Calculated properties

Crystal & Space group & Case & Method & Remark & Isotropic ¹¹⁹Sn hyperfine coupling constant A$_{iso}$ [MHz] & Anisotropic ¹¹⁹Sn hyperfine coupling constant b (A∥ = a + 2b) [MHz] \\
\hline
rutile SnO2 & P42/mnm & Hg on Sn's site, charge -1, spin 1/2, about C2h symmetry, nucleus: Sn with 6 O at 2.05 to 2.07 Å, 6.73 Å from the atom with the most spin, mean of 2 alike & DD-PBE0 on HSE06 geometries & the isotropic part lacks core polarization & -13.7 & -2.52 \\